luzonite Ga0.75Al0.25As, point defect Mo_Al, ordered phase of the alloy by DFT-r2SCAN (remark: this charge state isn't settled) => net atomic charge of Mo from Bader analysis, defect charge state 0 0.83 e
titanium monosilicide in Pnma, free-standing 1.06 nm diameter [001] nanowire, modeled as a periodic Ti15Si15 cell of 30 atoms by RPBE on rescaled r2SCAN geometries (remark: this method missed its lab check on elements' work functions) => work function 4.06 eV
ZrCl4 on fluorinated anatase TiO2(001) (4.7 terminal F/nm²), undissociated, 0.78 molecules/nm² by r2SCAN+rVV10 (remark: the real surface's reconstruction is left out) => total Bader charge summed over the adsorbate atoms, net of nuclear charge 0.10 e, vacuum energy level shift on adsorption 0.06 eV
reaction SiH2Cl2* → SiH2Cl* + Cl* on Si-terminated PtSi(011) (axes b < a < c) precovered with 15.8 Si per nm², lateral cell area: 1.58 nm² by harmonic transition-state theory on RPBE//rev-vdW-DF2 (remark: the search may have missed a lower arrangement of the layer; the reactant is unbound in this method, so this means little) => decadic logarithm of the forward rate coefficient in s⁻¹ at 200 °C 4.6, decadic logarithm of the forward rate coefficient in s⁻¹ at 300 °C 5.9, decadic logarithm of the forward rate coefficient in s⁻¹ at 400 °C 6.8
cubic Y2O3 in Ia-3, Ge on Y's site next to interstitial H, in its lowest form at each charge by DFT-HSE06 (remark: the pair may not be bound; its two charges lie on unlike sites or axes; not checked against measurements) => defect level E(0/-2) − E_v, hydrostatic strain with ΔV/V₀ = -1.5% 4.150 eV, defect level E(0/-2) − E_v, hydrostatic strain with ΔV/V₀ = +1.5% 4.104 eV, ε(0/-2) − E_VBM at -2% (001) biaxial strain, lowest-energy orientation 4.172 eV, ε(0/-2) − E_VBM at +2% (001) biaxial strain, lowest-energy orientation 4.048 eV, ε(0/-2) − E_VBM for the lowest-energy orientation under [110] uniaxial stress at -1% strain 4.121 eV, ε(0/-2) − E_VBM for the lowest-energy orientation under [110] uniaxial stress at +1% strain 4.104 eV
InGaZnO4 with an amorphous structure, H on metal at an O vacancy holding one H (charge -1; with two electrons trapped on metals) by DFT-r2SCAN (remark: such values missed their lab check, which had only other elements; a learned potential made the glass; most sites may ionize in a larger cell; some sites aren't minima in HSE06; some sites include a lasting rearrangement of the glass; most sites are probably less stable than at charge +1) => ²H C_Q magnitude (mean of 66 sites) 0.066 MHz, lower end of the range of ²H C_Q magnitudes at 66 sites 0.028 MHz, upper end of the range of ²H C_Q magnitudes at 66 sites 0.102 MHz, ²H NQCC (C_Q) magnitude scatter (1σ, N = 66 sites) 0.016 MHz, size of the quadrupole coupling C_Q of ²H, mean over the 7 sites where it's bonded to 1 Ga 0.077 MHz, mean ²H abs(C_Q), 14 sites bonded to 1 Ga and 1 Zn 0.071 MHz
α-cristobalite SiO2(101) with a surface chlorine density of 4.9 nm⁻², etch step (*O)3SiCl + HF(g) + H2O(g) → (*O)2SiClF + *OH + H2O(g) (HF breaking the Si-O back bond, with H2O as the proton's relay), 1.63 nm² slab model by r2SCAN+rVV10 (remark: not checked against measurements; a better way to the gas may need less; the product is barely a minimum) => E_des of the gaseous product 0.39 eV
Ir in Fm-3m, randomly placed Rh atoms on Ir sites, 25.0 per 100 lattice sites, atoms at rest, averaged over directions by r2SCAN + Kubo-Greenwood on PBEsol geometries (remark: spin-orbit coupling, which is left out, would probably raise it) => ρ_0 3.3 micro-ohm cm, concentration-normalised residual resistivity of the defects 0.13 μΩ cm per % of sites
diamond cubic Si in Fd-3m, Bi on Si's site next to interstitial Si, net spin 1 μB at charge 0 and 0 μB at charge -1 by DFT-HSE06 (remark: it has rearranged away from the named sites; such values missed their lab check) => luminescence band width at 0 K for capture of an electron by the defect with charge 0 0.06 eV, PL band width W(0 K) for hole capture by the -1 state 0.06 eV
hexagonal La2O3 in P-3m1, F on O's site next to Si on La's site, charge +2, at a 6-fold site of O, Cs symmetry, atom: the defect's Si, with 4 O as neighbours by DFT-r2SCAN => highest local vibrational mode (LVM) frequency with only this atom allowed to move 647 1/cm, Einstein wavenumber along the intermediate principal axis (all other atoms fixed) 644 1/cm, Einstein wavenumber along the softest principal axis (all other atoms fixed) 574 1/cm
hydroxyl-covered monoclinic ZrO2(-111) with a bridging OH density of 4.5 × 10¹⁴ cm⁻², N atom (in C7H12HfNO; bonded to 2 C and Hf, and to Zr of the surface) of the adsorbed product of the step O-Hf(C5H5)(NMe2)2* + H2O → O-Hf(C5H5)(NMe2)(OH)* + HNMe2 (earlier: HfCp(NMe2)3 binds at O-H and loses NMe2 as HNMe2), adsorption density 0.75 nm⁻² by HSE06 ΔSCF on r2SCAN+rVV10 geometries (remark: not checked against measurements; the product may have lower forms) => core-level shift of N 1s, referenced to N bonded to 2 C and Hf in isolated HfCp(NMe2)3, mean of 3 such atoms 0.11 eV
gas-phase oxidative addition Ru(chd)(CO)2 + PH3 → RuH(PH2)(chd)(CO)2, chd: 1,3-cyclohexadiene by r2SCAN-D4//ωB97X-D3(BJ) (remark: the same calculation in ωB97M-V missed its lab check on transition metals' reaction enthalpies; a species has a lower, rearranged form; the path may end in a higher isomer of the product) => heat of reaction ΔH at 298 K -76.0 kJ mol⁻¹